Relaxed structures from a DFT study of these cases:
- Mo(CO)6 adsorbed on a full inhibitor layer of aniline (bound by aniline → C6H6N* + ½ H2; 4.5 per nm²) on bare TiN(100)
- the reaction Mo(CO)6 → Mo(CO)5* + CO* at a full inhibitor layer of aniline (bound by aniline → C6H6N* + ½ H2; 4.5 per nm²) on bare TiN(100)
- the reaction [C6H6N]* + Mo(CO)6 → [C6H6N]Mo(CO)5* + CO at a full inhibitor layer of aniline (bound by aniline → C6H6N* + ½ H2; 4.5 per nm²) on bare TiN(100)
- Mo(CO)6 adsorbed on a full inhibitor layer of aniline (bound by aniline → C6H6N* + ½ H2; 4.5 per nm²), less one molecule per cell, on bare TiN(100)
- the reaction [C6H6N]* + Mo(CO)6 → [C6H6N]Mo(CO)5* + CO at a full inhibitor layer of aniline (bound by aniline → C6H6N* + ½ H2; 4.5 per nm²), less one molecule per cell, on bare TiN(100)
- the reaction Mo(CO)6 → Mo(CO)5* + CO* at a full inhibitor layer of aniline (bound by aniline → C6H6N* + ½ H2; 4.5 per nm²), less one molecule per cell, on bare TiN(100)

They can include metastable forms and reference structures, such as a clean host or a free molecule. Learned potentials proposed many of the starting structures, and made any amorphous part.

A slab (C48H42MoN87O6Ti80), relaxed in r2SCAN+rVV10 with the first 80 atoms held:
264
Lattice="13.3585 0 0 0 13.3585 0 0 0 30" pbc="T T F"
N 0 0 6
N 6.679 0 6
Ti 4.676 0.668 6
Ti 11.355 0.668 6
N 2.672 1.336 6
N 9.351 1.336 6
Ti 0.668 2.004 6
Ti 7.347 2.004 6
N 5.343 2.672 6
N 12.023 2.672 6
Ti 3.34 3.34 6
Ti 10.019 3.34 6
N 1.336 4.008 6
N 8.015 4.008 6
Ti 6.011 4.676 6
Ti 12.691 4.676 6
N 4.008 5.343 6
N 10.687 5.343 6
Ti 2.004 6.011 6
Ti 8.683 6.011 6
N 0 6.679 6
N 6.679 6.679 6
Ti 4.676 7.347 6
Ti 11.355 7.347 6
N 2.672 8.015 6
N 9.351 8.015 6
Ti 0.668 8.683 6
Ti 7.347 8.683 6
N 5.343 9.351 6
N 12.023 9.351 6
Ti 3.34 10.019 6
Ti 10.019 10.019 6
N 1.336 10.687 6
N 8.015 10.687 6
Ti 6.011 11.355 6
Ti 12.691 11.355 6
N 4.008 12.023 6
N 10.687 12.023 6
Ti 2.004 12.691 6
Ti 8.683 12.691 6
Ti 0 0 8.112
Ti 6.679 0 8.112
N 4.676 0.668 8.112
N 11.355 0.668 8.112
Ti 2.672 1.336 8.112
Ti 9.351 1.336 8.112
N 0.668 2.004 8.112
N 7.347 2.004 8.112
Ti 5.343 2.672 8.112
Ti 12.023 2.672 8.112
N 3.34 3.34 8.112
N 10.019 3.34 8.112
Ti 1.336 4.008 8.112
Ti 8.015 4.008 8.112
N 6.011 4.676 8.112
N 12.691 4.676 8.112
Ti 4.008 5.343 8.112
Ti 10.687 5.343 8.112
N 2.004 6.011 8.112
N 8.683 6.011 8.112
Ti 0 6.679 8.112
Ti 6.679 6.679 8.112
N 4.676 7.347 8.112
N 11.355 7.347 8.112
Ti 2.672 8.015 8.112
Ti 9.351 8.015 8.112
N 0.668 8.683 8.112
N 7.347 8.683 8.112
Ti 5.343 9.351 8.112
Ti 12.023 9.351 8.112
N 3.34 10.019 8.112
N 10.019 10.019 8.112
Ti 1.336 10.687 8.112
Ti 8.015 10.687 8.112
N 6.011 11.355 8.112
N 12.691 11.355 8.112
Ti 4.008 12.023 8.112
Ti 10.687 12.023 8.112
N 2.004 12.691 8.112
N 8.683 12.691 8.112
N 13.354 0.006 10.243
Ti 4.684 0.655 10.227
Ti 11.34 0.666 10.237
N 2.676 1.331 10.246
N 9.351 1.332 10.242
Ti 0.686 2.026 10.213
Ti 7.362 1.989 10.235
N 5.343 2.677 10.241
N 12.019 2.679 10.24
Ti 3.316 3.345 10.225
Ti 9.99 3.355 10.225
Ti 6.055 4.693 10.227
Ti 12.725 4.69 10.221
N 4.01 5.345 10.244
N 10.688 5.344 10.244
Ti 1.968 6.011 10.226
Ti 8.649 6.008 10.225
Ti 4.702 7.337 10.227
Ti 11.383 7.333 10.224
N 2.681 8.009 10.246
N 9.359 8.011 10.242
Ti 0.675 8.675 10.223
Ti 7.349 8.679 10.237
N 5.339 9.359 10.242
N 12.016 9.352 10.238
Ti 3.308 10.031 10.235
Ti 9.983 10.037 10.222
Ti 12.728 11.34 10.218
Ti 6.054 11.365 10.234
N 4.013 12.019 10.25
N 10.687 12.023 10.245
Ti 1.993 12.683 10.225
Ti 8.646 12.687 10.224
N 6.672 0.005 10.26
N 1.34 4.013 10.253
N 8.017 4.001 10.257
N 0.001 6.683 10.256
N 6.681 6.686 10.263
N 1.337 10.682 10.254
N 8.016 10.682 10.256
Ti 5.351 2.659 12.218
Ti 12.042 2.66 12.222
Ti 4.013 5.352 12.235
Ti 9.349 8.023 12.225
Ti 5.36 9.344 12.226
Ti 12.036 9.356 12.225
Ti 10.69 12.03 12.232
Ti 13.353 13.348 12.237
N 4.64 0.671 12.321
Ti 9.346 1.333 12.276
Ti 2.646 1.352 12.281
N 0.656 1.997 12.288
N 7.339 1.989 12.311
N 3.365 3.343 12.337
N 10.041 3.347 12.309
N 6.016 4.677 12.335
N 12.677 4.677 12.323
Ti 10.698 5.338 12.251
N 8.705 6.017 12.335
N 4.662 7.352 12.343
N 11.343 7.364 12.329
Ti 2.663 8.019 12.251
N 0.669 8.669 12.298
N 7.356 8.683 12.344
N 10.036 10.019 12.341
N 6.008 11.355 12.336
Ti 3.985 12.029 12.252
N 1.999 12.692 12.337
N 8.689 12.698 12.329
N 11.362 0.67 12.385
N 2.018 6.019 12.35
N 3.35 10.025 12.352
N 12.676 11.364 12.352
Ti 1.375 4.03 12.478
Ti 8.038 4.005 12.486
Ti 6.665 6.667 12.525
Ti 13.327 6.688 12.518
Ti 1.339 10.68 12.498
Ti 6.649 13.344 12.514
Ti 8.056 10.687 12.555
H 10.052 2.072 14.173
H 10.621 6.208 14.34
H 4.841 4.781 14.405
H 3.209 8.835 14.362
N 6.433 0.125 14.487
N 8.022 3.805 14.471
N 1.292 3.852 14.462
N 13.274 6.675 14.5
N 6.67 6.757 14.521
N 1.125 10.515 14.47
N 8.078 10.778 14.515
H 3.09 1.896 14.589
H 9.995 8.9 14.662
H 5.355 11.044 14.699
H 6.884 0.98 14.806
H 0.635 4.535 14.828
H 0.396 11.127 14.824
H 7.562 11.621 14.776
C 2.092 1.622 14.942
H 7.404 4.467 14.931
H 0.797 6.975 14.913
H 7.331 7.452 14.867
C 9.334 1.818 14.951
C 1.113 2.635 15.06
C 11.116 5.789 15.216
C 2.569 8.714 15.235
C 8.375 2.796 15.314
H 2.627 12.942 15.346
C 1.863 0.344 15.442
C 5.058 5.148 15.403
C 1.5 9.616 15.426
C 5.523 13.062 15.436
H 10.286 13.318 15.41
C 12.471 6.098 15.452
C 5.024 11.744 15.459
C 6.034 6.155 15.577
C 9.481 9.103 15.601
C 8.482 10.097 15.637
C 9.564 0.698 15.741
C 13.273 2.316 15.732
H 12.511 3.082 15.848
H 9.276 5.067 16.002
C 0.666 0.042 16.081
H 3.823 7.204 16.079
C 13.063 1.042 16.232
C 10.327 5.214 16.203
C 2.977 7.854 16.249
H 3.642 3.821 16.296
H 5.423 1.603 16.443
C 5.108 0.567 16.473
C 4.405 4.569 16.483
C 4.273 11.288 16.539
H 0.518 12.418 16.512
C 7.797 2.667 16.598
H 3.966 10.251 16.569
H 12.128 0.831 16.737
C 12.985 5.77 16.727
H 10.715 7.757 16.714
C 0.838 9.56 16.673
C 9.911 8.477 16.764
H 13.338 10.202 16.831
O 11.257 11.516 16.799
C 8.891 0.533 16.942
H 7.109 3.436 16.939
H 0.667 5.994 16.934
C 6.342 6.519 16.908
C 7.913 10.396 16.896
H 7.135 11.149 16.948
H 7.094 7.285 17.078
C 8.05 1.556 17.383
C 10.856 4.881 17.441
C 4.342 0.107 17.529
C 2.341 7.854 17.483
H 9.016 12.993 17.528
C 3.941 12.133 17.587
C 12.196 5.172 17.693
C 1.259 8.712 17.679
C 4.716 4.953 17.782
C 11.326 11.783 17.908
C 5.694 5.929 17.979
C 9.328 8.774 17.991
C 8.319 9.735 18.041
H 10.234 4.419 18.196
H 4.05 0.798 18.313
H 7.55 1.463 18.341
H 2.679 7.191 18.269
H 3.366 11.763 18.424
H 4.207 4.503 18.625
H 0.727 8.707 18.625
H 12.633 4.923 18.654
H 9.653 8.259 18.886
H 5.952 6.241 18.984
H 7.837 9.97 18.983
O 11.373 2.042 19.284
C 11.412 0.919 19.482
C 0.19 12.377 19.731
O 1.326 12.479 19.687
Mo 11.507 12.264 19.899
C 9.463 12.275 20.135
C 11.629 10.26 20.34
O 8.333 12.339 20.287
O 11.724 9.151 20.594
C 11.706 12.698 21.894
O 11.819 12.928 23.007

A slab (C48H42MoN87O6Ti80), relaxed in r2SCAN+rVV10 with the first 80 atoms held:
264
Lattice="13.3585 0 0 0 13.3585 0 0 0 30" pbc="T T F"
N 0 0 6
N 6.679 0 6
Ti 4.676 0.668 6
Ti 11.355 0.668 6
N 2.672 1.336 6
N 9.351 1.336 6
Ti 0.668 2.004 6
Ti 7.347 2.004 6
N 5.343 2.672 6
N 12.023 2.672 6
Ti 3.34 3.34 6
Ti 10.019 3.34 6
N 1.336 4.008 6
N 8.015 4.008 6
Ti 6.011 4.676 6
Ti 12.691 4.676 6
N 4.008 5.343 6
N 10.687 5.343 6
Ti 2.004 6.011 6
Ti 8.683 6.011 6
N 0 6.679 6
N 6.679 6.679 6
Ti 4.676 7.347 6
Ti 11.355 7.347 6
N 2.672 8.015 6
N 9.351 8.015 6
Ti 0.668 8.683 6
Ti 7.347 8.683 6
N 5.343 9.351 6
N 12.023 9.351 6
Ti 3.34 10.019 6
Ti 10.019 10.019 6
N 1.336 10.687 6
N 8.015 10.687 6
Ti 6.011 11.355 6
Ti 12.691 11.355 6
N 4.008 12.023 6
N 10.687 12.023 6
Ti 2.004 12.691 6
Ti 8.683 12.691 6
Ti 0 0 8.112
Ti 6.679 0 8.112
N 4.676 0.668 8.112
N 11.355 0.668 8.112
Ti 2.672 1.336 8.112
Ti 9.351 1.336 8.112
N 0.668 2.004 8.112
N 7.347 2.004 8.112
Ti 5.343 2.672 8.112
Ti 12.023 2.672 8.112
N 3.34 3.34 8.112
N 10.019 3.34 8.112
Ti 1.336 4.008 8.112
Ti 8.015 4.008 8.112
N 6.011 4.676 8.112
N 12.691 4.676 8.112
Ti 4.008 5.343 8.112
Ti 10.687 5.343 8.112
N 2.004 6.011 8.112
N 8.683 6.011 8.112
Ti 0 6.679 8.112
Ti 6.679 6.679 8.112
N 4.676 7.347 8.112
N 11.355 7.347 8.112
Ti 2.672 8.015 8.112
Ti 9.351 8.015 8.112
N 0.668 8.683 8.112
N 7.347 8.683 8.112
Ti 5.343 9.351 8.112
Ti 12.023 9.351 8.112
N 3.34 10.019 8.112
N 10.019 10.019 8.112
Ti 1.336 10.687 8.112
Ti 8.015 10.687 8.112
N 6.011 11.355 8.112
N 12.691 11.355 8.112
Ti 4.008 12.023 8.112
Ti 10.687 12.023 8.112
N 2.004 12.691 8.112
N 8.683 12.691 8.112
N 13.357 0.005 10.217
Ti 4.691 0.653 10.221
N 2.675 1.328 10.244
N 9.358 1.331 10.242
Ti 0.675 2.004 10.238
Ti 7.347 2 10.23
N 5.338 2.677 10.237
N 12.019 2.674 10.25
Ti 3.311 3.349 10.221
Ti 9.991 3.356 10.219
N 1.339 4.006 10.25
Ti 6.058 4.688 10.225
Ti 12.734 4.693 10.224
N 4.007 5.342 10.246
N 10.686 5.343 10.247
Ti 1.96 6.007 10.219
Ti 8.641 6 10.22
Ti 4.699 7.33 10.214
Ti 11.376 7.329 10.22
N 2.677 8.009 10.232
N 9.358 8.011 10.238
Ti 0.666 8.682 10.237
Ti 7.352 8.678 10.224
N 5.34 9.357 10.237
N 12.016 9.356 10.25
Ti 3.312 10.033 10.215
Ti 9.998 10.048 10.23
Ti 6.059 11.369 10.226
N 4.008 12.022 10.244
Ti 8.65 12.681 10.226
N 6.677 0.007 10.257
Ti 11.38 0.637 10.259
N 8.018 3.999 10.255
N 6.677 6.685 10.255
N 13.356 6.687 10.26
N 1.335 10.683 10.268
N 8.019 10.68 10.255
Ti 12.726 11.367 10.266
N 10.689 12.023 10.263
Ti 1.959 12.685 10.255
Ti 9.354 1.348 12.227
Ti 5.354 2.664 12.214
Ti 12.031 2.674 12.23
Ti 4.001 5.347 12.235
Ti 10.675 5.343 12.235
Ti 2.673 8.021 12.217
Ti 9.339 8.014 12.227
Ti 5.35 9.341 12.217
Ti 12.033 9.358 12.243
Ti 3.993 12.025 12.236
N 4.648 0.671 12.313
Ti 2.662 1.348 12.259
N 0.677 2.027 12.319
N 7.344 2.006 12.349
N 3.368 3.342 12.321
N 10.037 3.332 12.342
N 6.002 4.679 12.323
N 12.686 4.682 12.334
N 2.018 6.017 12.328
N 8.691 6.016 12.325
N 4.646 7.347 12.315
N 11.325 7.344 12.324
N 0.671 8.682 12.346
N 7.348 8.679 12.321
N 3.367 10.002 12.319
N 10.035 10.006 12.327
N 6.008 11.354 12.336
Ti 10.671 12.037 12.309
N 2.039 12.683 12.346
N 8.679 12.698 12.313
Ti -0.001 0.001 12.362
N 11.323 0.695 12.354
N 12.676 11.323 12.365
Ti 1.367 3.998 12.516
Ti 8.043 4.002 12.542
Ti 6.646 6.675 12.504
Ti 13.327 6.66 12.54
Ti 8.041 10.667 12.521
Ti 6.651 13.335 12.529
Ti 1.376 10.667 12.553
H 3.207 1.915 14.264
H 9.683 8.416 14.345
H 2.514 8.105 14.395
C 13.351 0.008 14.451
N 6.503 0.109 14.498
N 1.423 3.917 14.489
N 8.085 4.135 14.497
H 5.079 4.605 14.513
H 11.686 4.565 14.508
N 13.24 6.763 14.508
N 6.544 6.855 14.477
N 8.129 10.635 14.484
N 1.598 10.675 14.524
H 5.401 11.025 14.585
O 10.454 12.298 14.572
H 8.968 1.6 14.704
H 7.805 5.092 14.72
H 6.898 1 14.794
H 0.428 7.561 14.827
H 7.105 7.647 14.788
H 7.736 11.501 14.848
H 0.96 4.715 14.918
H 1.439 11.607 14.89
C 2.548 1.855 15.131
C 9.216 8.612 15.309
C 1.696 2.948 15.414
C 2.41 8.533 15.388
C 11.809 5.038 15.479
C 5.107 5.142 15.457
C 5.85 6.336 15.547
C 8.504 9.812 15.513
C 5.375 11.56 15.527
C 8.697 2.078 15.645
C 8.24 3.408 15.646
C 12.624 6.182 15.593
C 1.957 9.853 15.56
C 5.918 12.859 15.589
O 13.293 13.22 15.6
C 10.791 12.421 15.676
H 3.459 0.044 15.821
O 12.155 9.508 16.026
C 2.796 0.863 16.071
H 10.045 6.824 16.143
H 3.045 6.697 16.276
C 9.501 7.738 16.348
H 4.005 3.629 16.496
H 10.647 3.552 16.484
C 2.715 7.712 16.462
C 11.24 4.449 16.6
C 4.537 4.568 16.587
H 4.551 9.906 16.597
C 12.122 10.498 16.598
C 1.162 3.017 16.72
C 4.912 10.925 16.669
C 5.878 0.16 16.835
H 9.081 0.312 16.79
C 8.792 1.353 16.823
C 5.934 6.954 16.811
H 6.217 1.187 16.896
C 7.949 3.984 16.901
H 7.625 5.018 16.938
C 12.825 6.702 16.889
H 6.482 7.886 16.899
C 8.185 10.131 16.852
C 1.876 10.312 16.891
H 0.536 3.863 16.984
H 0.095 7.573 17.008
H 7.674 11.066 17.059
H 1.602 11.349 17.05
C 2.237 0.938 17.339
Mo 11.919 12.391 17.34
C 9.122 8.049 17.647
C 1.438 2.038 17.657
C 4.669 5.17 17.834
C 2.576 8.178 17.763
C 11.434 4.99 17.865
C 5.367 6.373 17.93
C 8.485 9.263 17.889
C 4.934 11.57 17.901
C 8.487 1.933 18.048
C 12.237 6.12 17.996
C 2.155 9.489 17.965
C 5.407 12.878 17.967
H 2.462 0.18 18.078
C 11.7 0.936 18.097
C 8.076 3.262 18.073
H 9.341 7.362 18.455
H 2.795 7.527 18.599
C 10.541 11.88 18.622
O 11.598 1.922 18.664
H 1.027 2.136 18.655
H 10.979 4.525 18.73
H 4.234 4.707 18.711
H 4.577 11.064 18.789
C 13.323 12.126 18.807
H 5.402 0.054 18.911
H 5.47 6.868 18.89
H 8.212 9.543 18.899
H 8.56 1.352 18.959
H 7.838 3.743 19.015
H 12.408 6.556 18.974
H 2.062 9.881 18.971
O 9.727 11.67 19.411
O 0.703 11.957 19.666

A slab (C48H42MoN87O6Ti80), relaxed in r2SCAN+rVV10 with the first 80 atoms held:
264
Lattice="13.3585 0 0 0 13.3585 0 0 0 30" pbc="T T F"
N 0 0 6
N 6.679 0 6
Ti 4.676 0.668 6
Ti 11.355 0.668 6
N 2.672 1.336 6
N 9.351 1.336 6
Ti 0.668 2.004 6
Ti 7.347 2.004 6
N 5.343 2.672 6
N 12.023 2.672 6
Ti 3.34 3.34 6
Ti 10.019 3.34 6
N 1.336 4.008 6
N 8.015 4.008 6
Ti 6.011 4.676 6
Ti 12.691 4.676 6
N 4.008 5.343 6
N 10.687 5.343 6
Ti 2.004 6.011 6
Ti 8.683 6.011 6
N 0 6.679 6
N 6.679 6.679 6
Ti 4.676 7.347 6
Ti 11.355 7.347 6
N 2.672 8.015 6
N 9.351 8.015 6
Ti 0.668 8.683 6
Ti 7.347 8.683 6
N 5.343 9.351 6
N 12.023 9.351 6
Ti 3.34 10.019 6
Ti 10.019 10.019 6
N 1.336 10.687 6
N 8.015 10.687 6
Ti 6.011 11.355 6
Ti 12.691 11.355 6
N 4.008 12.023 6
N 10.687 12.023 6
Ti 2.004 12.691 6
Ti 8.683 12.691 6
Ti 0 0 8.112
Ti 6.679 0 8.112
N 4.676 0.668 8.112
N 11.355 0.668 8.112
Ti 2.672 1.336 8.112
Ti 9.351 1.336 8.112
N 0.668 2.004 8.112
N 7.347 2.004 8.112
Ti 5.343 2.672 8.112
Ti 12.023 2.672 8.112
N 3.34 3.34 8.112
N 10.019 3.34 8.112
Ti 1.336 4.008 8.112
Ti 8.015 4.008 8.112
N 6.011 4.676 8.112
N 12.691 4.676 8.112
Ti 4.008 5.343 8.112
Ti 10.687 5.343 8.112
N 2.004 6.011 8.112
N 8.683 6.011 8.112
Ti 0 6.679 8.112
Ti 6.679 6.679 8.112
N 4.676 7.347 8.112
N 11.355 7.347 8.112
Ti 2.672 8.015 8.112
Ti 9.351 8.015 8.112
N 0.668 8.683 8.112
N 7.347 8.683 8.112
Ti 5.343 9.351 8.112
Ti 12.023 9.351 8.112
N 3.34 10.019 8.112
N 10.019 10.019 8.112
Ti 1.336 10.687 8.112
Ti 8.015 10.687 8.112
N 6.011 11.355 8.112
N 12.691 11.355 8.112
Ti 4.008 12.023 8.112
Ti 10.687 12.023 8.112
N 2.004 12.691 8.112
N 8.683 12.691 8.112
N 0 0.002 10.242
Ti 4.699 0.653 10.238
Ti 11.37 0.669 10.238
N 9.354 1.327 10.242
Ti 0.669 2.017 10.226
Ti 7.345 1.997 10.221
N 5.337 2.675 10.246
N 12.016 2.678 10.249
Ti 9.995 3.35 10.237
Ti 6.055 4.681 10.224
Ti 12.717 4.675 10.247
N 10.681 5.34 10.247
Ti 1.983 6.019 10.24
Ti 8.638 5.997 10.22
Ti 4.698 7.32 10.244
Ti 11.37 7.328 10.203
N 2.687 8.008 10.25
N 9.351 8.008 10.238
Ti 0.687 8.678 10.218
Ti 7.34 8.69 10.214
N 5.334 9.356 10.246
N 12.017 9.352 10.233
Ti 3.309 10.025 10.233
Ti 9.984 10.038 10.206
Ti 12.733 11.346 10.223
Ti 6.048 11.367 10.227
N 4.009 12.02 10.25
N 10.688 12.024 10.237
Ti 1.986 12.687 10.237
Ti 8.638 12.678 10.22
N 6.673 0.003 10.256
N 2.678 1.336 10.256
Ti 3.319 3.356 10.258
N 1.34 4.015 10.267
N 8.02 3.996 10.253
N 4.014 5.34 10.258
N 6.678 6.686 10.254
N 13.356 6.683 10.256
N 1.34 10.684 10.251
N 8.012 10.684 10.254
Ti 9.349 1.33 12.231
Ti 5.342 2.651 12.236
Ti 10.67 5.345 12.242
Ti 9.352 8.031 12.219
Ti 5.343 9.347 12.224
Ti 12.016 9.351 12.207
Ti 10.689 12.015 12.22
N 11.337 0.655 12.347
Ti 2.639 1.367 12.275
N 0.661 1.998 12.27
N 7.346 1.989 12.281
Ti 12.046 2.65 12.28
N 6.029 4.665 12.288
Ti 4.052 5.32 12.286
N 2.009 6.022 12.344
N 8.698 6.012 12.311
N 11.303 7.348 12.284
Ti 2.673 7.998 12.293
N 0.67 8.692 12.263
N 7.343 8.705 12.278
N 3.349 10.011 12.342
N 10.038 10.011 12.326
N 5.997 11.338 12.336
Ti 3.997 12.037 12.251
N 2.012 12.684 12.335
N 8.698 12.679 12.336
Ti 13.354 13.343 12.293
N 4.67 0.666 12.375
N 3.347 3.344 12.389
N 10.017 3.332 12.378
Ti 1.348 4.085 12.402
N 12.671 4.693 12.358
N 4.696 7.344 12.375
N 12.674 11.343 12.357
Ti 8.014 3.967 12.534
Ti 6.703 6.712 12.514
Ti 13.304 6.715 12.454
Ti 1.347 10.668 12.495
Ti 8.049 10.678 12.507
Ti 6.671 0.01 12.555
N 13.088 7.247 14.384
H 3.876 10.992 14.435
N 6.853 0.03 14.498
N 7.786 3.897 14.486
N 7.049 6.806 14.46
N 8.087 10.494 14.49
N 1.232 10.565 14.485
H 10.468 11.805 14.542
O 2.601 7.843 14.618
H 0.288 8.074 14.571
H 4.884 1.828 14.69
N 1.006 4.313 14.724
H 6.967 4.466 14.693
O 4.703 4.838 14.699
H 0.151 4.862 14.701
H 11.483 5.146 14.722
H 7.9 6.287 14.665
H 4.882 8.364 14.725
H 7.541 12.674 14.731
H 9.813 2.169 14.75
H 7.272 9.965 14.799
H 0.286 10.385 14.809
C 0.176 0.219 14.943
C 0.694 2.992 14.916
C 1.499 0.699 15.039
H 11.47 0.773 15.015
C 12.489 1.137 14.973
C 1.752 2.05 15.013
C 12.725 2.509 14.959
H 13.342 12.517 15.018
H 2.763 2.425 15.102
H 11.902 3.203 15.087
H 2.319 0.001 15.158
C 12.128 7.109 15.35
C 3.808 4.913 15.442
C 2.387 6.98 15.374
C 3.395 11.216 15.384
C 11.353 5.939 15.459
C 2.029 10.913 15.546
C 10.087 11.475 15.508
C 6.382 0.613 15.647
C 5.328 1.537 15.64
C 6.568 7.368 15.619
C 5.426 8.183 15.646
C 8.865 10.778 15.584
C 9.351 2.467 15.689
C 8.265 3.358 15.653
H 12.483 9.039 16.239
C 11.921 8.113 16.318
H 5.211 11.872 16.289
C 4.159 11.677 16.443
Mo 2.189 5.334 16.482
C 10.543 5.723 16.565
C 10.817 11.782 16.649
H 11.751 12.324 16.559
H 10.022 4.782 16.668
C 4.81 2.024 16.828
H 4.008 2.746 16.798
H 8.09 6.485 16.839
C 7.205 7.105 16.847
C 1.495 11.038 16.845
C 6.919 0.249 16.898
H 10.694 1.327 16.915
C 9.858 2.014 16.9
C 7.691 3.732 16.885
H 6.831 4.394 16.878
C 4.928 8.665 16.85
H 4.01 9.234 16.852
C 8.424 10.41 16.875
H 7.761 12.926 16.925
H 7.479 9.889 16.967
H 0.45 10.789 17.008
C 11.082 7.908 17.396
C 10.418 6.696 17.549
C 1.95 3.589 17.605
C 0.657 6.067 17.694
C 3.601 11.848 17.704
C 10.357 11.419 17.909
C 2.265 11.507 17.896
C 3.27 5.94 18.024
C 6.727 7.621 18.035
C 5.58 8.41 18.049
C 9.148 10.73 18.006
C 6.376 0.722 18.078
C 5.305 1.61 18.057
C 9.307 2.431 18.105
C 8.214 3.293 18.085
H 10.975 8.688 18.138
O 1.826 2.706 18.316
H 9.805 6.51 18.422
H 4.204 12.219 18.521
O 0.056 6.483 18.572
H 10.926 11.674 18.794
H 1.814 11.61 18.877
H 6.807 0.405 19.021
H 4.876 1.99 18.976
H 9.706 2.066 19.043
H 7.752 3.611 19.013
O 3.856 6.176 18.986
H 7.247 7.396 18.961
H 5.177 8.789 18.98
H 8.763 10.438 18.976
O 12.322 3.684 19.319
C 11.464 4.265 19.765
